Computed values

Within LAK on r2SCAN geometries, an O atom (bonded to 2 In and 2 Ga at 1.89 to 2.27 Å) in amorphous indium gallium oxide with an atomic In:Ga ratio of 3:1 (quenched sample no. 7, free of defects) (remark: such values missed their lab check; a learned potential made the glass) is found to have a ¹⁷O quadrupolar coupling constant C_Q of -2.24 MHz.
Ni randomly substituted for Cu in Cu (copper) [Fm$\bar{3}$m] (concentration of 25.0 per 100 host sites) was studied in DFT (PBEsol), where its mass density equals 9.41 g/cc and its ΔV/V$_0$ vs. the defect-free crystal with equal site count (uncertainty ≥ 0.5 percentage points) equals -2.3 %.
Within r2SCAN ΔSCF on r2SCAN+rVV10 geometries, a Co atom (in C11H10Co2O5; bonded to 4 C, and to 4 Co of the surface) of the adsorbed product of the step CCTBA → CO* + C11H10Co2O5* (CCTBA dissociates at its Co-C bond) on bare Co(0001) surface (surface concentration Γ = 1.19 nm⁻²) (remark: not checked against measurements; the product may have lower forms; about the mean of a spin-split line; less sure for a transition metal in a compound) is found to have a core-level Co 2p3/2 binding-energy shift (relative to Co bonded to 5 C and Co in gaseous CCTBA, after adding the adsorbate-free surface's work function) of -2.88 eV, an initial-state part of the Co 2p3/2 shift (relative to Co bonded to 5 C and Co in gaseous CCTBA, after adding the adsorbate-free surface's work function) of -0.50 eV and a final-state (screening) part of the Co 2p3/2 shift (relative to Co bonded to 5 C and Co in gaseous CCTBA, after adding the adsorbate-free surface's work function) of -2.38 eV.
An ordered monolayer of the carboxylic acid C7H5F9O2 (R-COOH → RCOO* + H*, R = 1H,1H,2H,2H-perfluorohexyl, H* on a surface anion) on bare anatase TiO$_2$(101) slab (areal density 2.58 nm⁻², 1-molecule supercell) was studied in optB88-vdW on rev-vdW-DF2 geometries (remark: this kind of calculation missed its lab check; such changes were mostly too negative), where its vacuum level shift ΔE$_{vac}$ on coating, excluding band bending equals 0.05 eV.
Within rev-vdW-DF2//r2SCAN+rVV10, a neutral S atom on Ge's site in clean (111) surface of germanium in its 2×2 adatom reconstruction (1.66 nm² supercell) (remark: r2SCAN+rVV10 missed its lab check; includes a rearrangement of the surface) is found to have an E$_{seg}$ (layer 6 → layer 1, site beneath an adatom), negative if favorable of -1.42 eV and an E$_{seg}$(6→2), negative = favourable of -1.53 eV.
Within r2SCAN+rVV10 on rev-vdW-DF2 geometries, an ordered monolayer of the amine C12H27N (R-NH2 → RNH2*, R = dodecyl) on clean gold (111) surface (areal density 3.92 nm⁻², 2-molecule supercell) (remark: not checked against measurements; without the herringbone reconstruction) is found to have a reaction energy per molecule relative to the uncoated surface and gas-phase molecules (negative = favorable) of -1.60 eV and a work function Φ of the uncoated substrate of 5.30 eV.
Within PBEsol ΔSCF on r2SCAN+rVV10 geometries, a Si atom (in C4H13N2Si; bonded to H and 2 N, and to O of the surface) of the adsorbed product of the step O-H* + SiH(NMe2)3 → O-SiH(NMe2)2* + HNMe2 on hydroxylated wurtzite ZnO(10-10), with 3.0 terminal OH, 3.0 bridging OH and 3.0 H2O per nm² (coverage 0.75 per nm²) (remark: its lab check passed, but had no case like this; the product may have lower forms) is found to have a Si 2p3/2 core-level binding energy (CLBE, from the surface's pre-adsorption vacuum level, aligned to one measured peak) of 105.56 eV.
V_Ga near the interface of SiO$_2$ on the polar faces of Al$_{0.25}$Ga$_{0.75}$N (3.2 Å into the Al$_{0.25}$Ga$_{0.75}$N from interface 1, the metal face, (0001), of Al$_{0.25}$Ga$_{0.75}$N against SiO$_2$, site bonded to 4 N) was studied in HISS (remark: one site in one model; the same calculation in HSE06 missed its lab check), where its E(0/-1) − E$_V$, with E$_V$ of Al$_{0.25}$Ga$_{0.75}$N equals 2.03 eV and its E(-1/-2) − E$_V$, with E$_V$ of Al$_{0.25}$Ga$_{0.75}$N equals 2.44 eV.